Within HSE06, TiCoPtAl (I-4m2) is found to have a calculated electronic band gap of 0.0 eV.
K2SI3Br3 (Fmm2) (+2.4% biaxial strain in the (001) plane, other dimensions held) was studied in rMS-RPBEl, where its calculated electronic band gap equals 1.2 eV.
Mn5Fe2Pt3 (P4/mmm, tetragonal) was studied in HSE06, where its calculated electronic band gap equals 0.0 eV.
Within PBEsol, Cs4CrTe4 (I-42m, tetragonal) is found to have a calculated electronic band gap of 0.5 eV.